Calculated properties

- O vacancy near the interface of monoclinic-phase HfO₂(001) on an amorphous SiO₂ layer, 0.7 Å into the monoclinic HfO2 from interface 1, total charge +1, reaction: H in the O vacancy → the vacancy + H on a nearby anion: r²SCAN + transition-state theory with a kT/h prefactor (remark: one path at one site in one model; not checked against measurements) log10(k_f/s⁻¹) with zero-point energy correction at 125 °C -32.9, log10(k_f/s⁻¹) with zero-point energy correction at 400 °C -13.9
- Si0.5Ge0.5(100)-(2×1), with one H on each dimer atom, etch step (*Ge)SiH3 + H(g) → *Ge• + SiH4(g) (H• breaking the last Si-Ge back bond, from the Si side; once the site has reacted with 2 H2), at a site where one Si atom starts bonded to H at 1.48, H at 1.48, H at 1.49, Ge at 2.39 Å, 1.22 nm² cell: r²SCAN+rVV10 (remark: this method missed its lab check on barriers; its electronic state is in doubt; no saddle was found; one random arrangement of the alloy; semilocal DFT tends to lower or remove radicals' barriers) maximum energy climb along the path through desorption, from any state to a later one 0.24 eV
- polar orthorhombic (Pca21) ZrO2 with Sr on 3.12% of the cation sites and compensating vacancies on 1.56% of the O sites, (001) film at -2% biaxial strain, one quasi-random Zr31SrO63 cell: PBEsol (remark: not checked against measurements) a-axis lattice parameter 5.161 Å, b-axis length 4.954 Å, unit-cell parameter c 5.166 Å
- aqueous cleavage of the Sc-N bond of Sc(OH)2(H2O)-NHSc(OH)2(H2O) (a cluster model of ScN) by H2O2 (keeping its O-O bond), 3 further explicit waters, etchant at 1 mol/L, a path on which the metal first binds the new group: r²SCAN-D4/SMD//B3LYP-D4 (remark: this method missed its lab check; the change with temperature is unreliable; the metal has fewer neighbors than in many solids, so may react far more easily than its film; the metal may hold too few waters; ωB97M-V's barriers on metals are below measured ones; forms with a further bridge, which can be much lower, were left out) base-10 logarithm of the per-bond Eyring rate in s⁻¹ at 80 °C and an etchant concentration of 1 mol L⁻¹ 4.7
- H-Si(111) surface with each top Si atom singly terminated, etch step (*Si)Si(OH)3 + HF(g) → *SiH + SiF(OH)3(g) (HF breaking the last Si-Si back bond), 1.15 nm² cell: transition-state theory on RPBE//r²SCAN+rVV10 (remark: r2SCAN+rVV10 missed its lab check on barriers) common logarithm of the rate in s⁻¹ per empty site for crossing the barrier from the gas at 1 Torr and 25 °C -20.4, common logarithm of the rate in s⁻¹ per empty site for crossing the barrier from the gas at 1 Torr and 250 °C -10.8, common logarithm of the rate in s⁻¹ per empty site for crossing the barrier from the gas at 1 Torr and 600 °C -5.7, log₁₀[k(25 °C)/s⁻¹] for reaction from the adsorbed complex -14.0, log₁₀[k(250 °C)/s⁻¹] for reaction from the adsorbed complex -2.9
- the reaction Rh(cod)(Cp)* → Rh(cod)* + (Cp)* on Rh(111) precovered with 5.1 H per nm², 1.57 nm² cell, cod: 1,5-cyclooctadiene: harmonic transition-state theory on r²SCAN+rVV10//rev-vdW-DF2 (remark: the same calculation in rev-vdW-DF2 missed its lab check on clean surfaces' barriers; the path may rise further; only an estimate, as no saddle converged; the slab's lower magnetic state isn't used; may be too fast, as any rise to the separated fragments isn't counted) log10 k_f(200 °C) in s⁻¹ 7.0, log10 k_f(300 °C) in s⁻¹ 7.9, log10 k_f(400 °C) in s⁻¹ 8.6
- amorphous SiO2, one N2 molecule, at one cell's lowest site, centred 3.22 Å from the nearest atom of the undisturbed glass, closest contact N to O 3.15 Å: r²SCAN+rVV10 (remark: not checked against measurements; a learned potential made the glass) E_sol (vs. free gas, < 0 if bound) -0.32 eV, zero-point correction to the dissolution energy 0.02 eV
- first Si-N cleavage intermediate (silicon nitride cluster model Si(NH₂)₂F-NHSiH₃, etching species HF₂⁻, aqueous), 1 further explicit water, etchant at 1 mol/L, associative path; at this point: adduct: B3LYP-D4/C-PCM interatomic distance r(Si-N) for the bond to the departing group 1.745 Å
- a-HfO₂ (6.7 OH/nm²), reaction O-[C3H9Si]* + Hf(NMe2)4 → O-Hf(NMe2)3* + [C3H9Si]NMe2 (Hf(NMe2)4 = tetrakis(dimethylamido)hafnium) at a full inhibitor layer of (diethylamino)trimethylsilane (bound by SiMe3(NEt2) + H* → SiC3H9* + C4H11N; 2.5 per nm²), 1.19 nm² cell, gas at 10 Pa: transition-state theory on HSE06-D3(BJ)//r²SCAN+rVV10 (remark: not checked against measurements; an unconfirmed saddle; one patch of a glass that a learned potential made; other bonds change too; with estimated vibrations) log10 of the rate constant from the adsorbed state in s⁻¹ at 250 °C -11.5
- non-crystalline In–Ga–Zn oxide with [In]:[Ga]:[Zn] = 1:3:2, O atom (neighbours Ga at 1.87 Å (which has 4 O), Ga at 1.87 Å (4 O), Ga at 1.88 Å (4 O)), defect-free, quenched sample 4: HSE06 ΔSCF on r²SCAN geometries (remark: not checked against measurements; a learned potential made the glass) O 1s core-level binding energy shift relative to the O average in the defect-free film 0.79 eV
- Ti(cyclo[CCHCHCHCHCH]) adsorbed on Al-terminated γ-TiAl(110): rev-vdW-DF2 net Bader charge of the adsorbate -0.30 e, ΔΦ (after minus before adsorption) at one adsorbate per 1.37 nm² -0.29 eV, harmonic ν_max of the adsorbate 3112 cm⁻¹
- HF/HCl-induced Ge–Si scission in Ge(SiH₃)(OH)₂-SiH₃ (a cluster mimicking SiGe) in aqueous medium, 3 further explicit waters, etchant at 1 mol/L, its parts already together, associative path: ωB97M-V/C-PCM//B3LYP-D4 (remark: this method missed its lab check) complexation free energy at 25 °C (reactant complex minus separated reactants) 7.7 kJ/mol, free energy of TS1 (Ge–F formation with H transfer) relative to the isolated reactants at 25 °C 10.1 kJ/mol, free energy ΔG of the reaction intermediate referenced to infinitely separated reactants (adduct, 25 °C) -8.3 kJ/mol, G_rel of transition state 2 (H transfer and Ge–Si bond rupture, 25 °C, zero at the isolated reactants) 147.4 kJ/mol, product-complex free energy at 25 °C, referenced to the free reactants -31.0 kJ/mol
- wurtzite ZnO (P6₃mc), defect pair of Li at the Zn position and Cu at the Zn position, in its lowest form at each charge: r2SCAN (remark: not checked against measurements) relaxation volume in charge state 0 -4.3 Å^3, dE_f/dε for biaxial strain in the (001) plane, tension positive, q = 0 52 meV/%, strain derivative of the defect formation energy for uniaxial stress along [100] (tensile strain positive), charge state 0, minimum over defect orientations 11 meV/%, strain sensitivity of the defect formation energy under [100] uniaxial tensile stress, signed maximum over orientations (q = 0) 20 meV/%
- gas-phase reaction CoCp(C2H4)2 + NH3 → Co(NH2)(C2H4)2 + CpH: PBE0-D3(BJ)//ωB97M-V (remark: not checked against measurements; the products need a change of spin; the barrier from the reactants' complex may be much higher) ΔH‡ (298 K), one step, relative to separated reactants 163.9 kJ/mol
- layered hexagonal AlN co-doped with 8.33 cat% Zn and 8.33 cat% Si, held flat, clamped to the wurtzite phase's (0001) plane at -3% biaxial strain, one quasi-random Al40Zn4Si4N48 cell: r2SCAN (remark: not checked against measurements) a-axis lattice parameter 3.012 Å, unit-cell parameter c 4.977 Å
- oxygen vacancy in amorphous In–Ga–Zn–O (In:Ga:Zn = 10:1:1), 177-atom sample no. 6: r²SCAN + transition-state theory (remark: a learned potential made the glass; not checked against measurements; corrected for the glass's own relaxation) defect diffusivity at 100 °C in charge state +2, as log10(D in cm²/s) -15.1, defect diffusivity at 200 °C in charge state +2, as log10(D in cm²/s) -12.0, defect diffusivity at 300 °C in charge state +2, as log10(D in cm²/s) -10.1, defect diffusivity at 400 °C in charge state +2, as log10(D in cm²/s) -8.8
- one strontium atom on an unsupported, defect-free monolayer of GaS, at the transition state for passing through: r²SCAN+rVV10 out-of-plane distance from the centre plane of the sheet 0.00 Å, Bader partial charge of strontium 1.30 e, Sr magnetic moment (Hirshfeld) 0.00 μ_B, total magnetization 0 μ_B, distance of closest approach between Sr and Ga atoms 2.80 Å, distance of closest approach between Sr and S atoms 2.83 Å
- chlorine-modified Y₂O₃(111) (bixbyite, bare starting surface, 3.1 substitutions/nm², each replacing one O with 2 Cl), 1.94 nm² cell: HSE06//r²SCAN+rVV10 (remark: a rebuilt layer, which a real surface needn't reach) change in the vacuum level from the unmodified surface, with potentials aligned deep in the slab 1.52 eV
- clean Cu(111) surface, Ru atom (bonded to 7 C) of intact adsorbed tricarbonyl(1,3-cyclohexadiene)ruthenium, coverage 1.14 per nm²: PBEsol ΔSCF on r²SCAN+rVV10 geometries (remark: not checked against measurements; at best metastable, as a reacted form is lower; less sure for a transition metal in a compound) core-level Ru 3d5/2 binding-energy shift (relative to Ru bonded to 7 C in gaseous Ru(chd)(CO)3, after adding the adsorbate-free surface's work function) -1.39 eV
- O-deficient, Sc-doped monoclinic Hf₀.₅Zr₀.₅O₂ (P21/c), 6.25% of cation sites holding Sc and 1.56% of O sites empty for charge neutrality, clamped to the polar phase's (001) plane at +3% biaxial strain, in its own lowest orientation, one quasi-random Hf15Zr15Sc2O63 cell: PBEsol (remark: not checked against measurements) one third of the trace of the static dielectric tensor at fixed strain 19.6, ε_zz(0) at fixed strain, z along the film normal, long and twofold axes perpendicular to z 21.4, tr(ε_∞)/3 5.07, lowest principal static dielectric constant at constant strain 17.0, intermediate principal static dielectric constant (strain-clamped) 20.4, maximum principal value of the clamped static dielectric tensor (constant strain) 21.4
- grain boundary diffusion of C in bcc Mo along the Σ5(310)[001] symmetric tilt boundary: RPBE (remark: the same calculation in r2SCAN missed its lab check) total activation energy for diffusion along [001] 1.52 eV, total activation energy for diffusion along [13̄0] 1.52 eV, change in diffusion activation energy from bulk to boundary (direction of lowest activation energy) 0.28 eV, effective boundary activation energy with segregation, Q_gb + E_seg, minus the bulk activation energy (lowest-Q direction) -1.80 eV
- non-crystalline In–Ga–Zn oxide with [In]:[Ga]:[Zn] = 1:1:4, O atom (neighbours Ga at 1.94 Å (which has 4 O), Zn at 2.00 Å (4 O), Zn at 2.03 Å (4 O), Zn at 2.09 Å (4 O); 2.73 Å from the defect) at an O vacancy (charge +1; the missing O was bonded to 1 In, 1 Ga and 2 Zn; nearest metals Ga at 1.8 Å, Zn at 2.2 Å, In at 2.5 Å, Zn at 2.6 Å and Zn at 3.2 Å): r2SCAN (remark: not checked against measurements; a learned potential made the glass; this form is never the stable one in HSE06) one-third of the trace of the ¹⁷O hyperfine tensor -58.2 MHz, principal ¹⁷O hyperfine coupling constant of smallest magnitude -46.1 MHz, principal ¹⁷O hyperfine coupling constant of intermediate magnitude -46.3 MHz, ¹⁷O HFC tensor principal value of greatest magnitude -82.3 MHz
- free-standing (001) slab of nonpolar orthorhombic (Pbcn) Hf₀.₅Zr₀.₅O₂ with 6 cation layers, indexed on a 5.0 × 5.7 × 5.2 Å cell, Hf and Zr in alternate planes, with 1 H2O taken up on each face per 28 Å² cell: HSE06 on r²SCAN+rVV10 geometries (remark: not checked against measurements; sensitive to the arrangement of H) magnitude of the vacuum potential step across the slab 0.01 eV, ionisation energy minus that of the adsorbate-free film (taken from the bulk valence band edge, mean of both sides) -0.85 eV
- adsorbed layer of atomic oxygen on TiSi₂(131) (C54 phase, Si/Ti-terminated, cell axes a < b < c), 1.11 nm² cell: RPBE//rev-vdW-DF2 (remark: not checked against measurements; the surface itself rearranges; lies above a mixture of thinner and denser layers in rev-vdW-DF2) adlayer formation energy per adsorbate at 13.6/nm², with gas-phase O₂ as the reference state -3.35 eV